{"compound": "α-quartz SiO2(10-10) with 7.6 vicinal silanols per nm²", "system": "band of the O-H stretch of hydrogen-bonded OH bonded to Si (5 modes per cell), A_cell = 1.3 nm²", "method": "r2SCAN+rVV10", "remark": "such values missed their lab check in r2SCAN+rVV10", "ω_harm (intensity-weighted mean) [cm-1]": 3394, "harmonic band position after H → D exchange [cm-1]": 2476}
{"compound": "Si(001)-(2×1):H surface (termination intact outside the sites involved)", "system": "band of the bend of GeH bonded to Ge and two Si (2 modes per cell) at the reacting site after the step AsH3(g) → AsH2* + H* (at the two atoms of one dimer (bare Ge and bare Ge)), A_cell = 2.4 nm²", "method": "r2SCAN+rVV10", "remark": "the product may have lower forms", "ω_harm (intensity-weighted mean) [cm-1]": 568, "harmonic band position after H → D exchange [cm-1]": 405}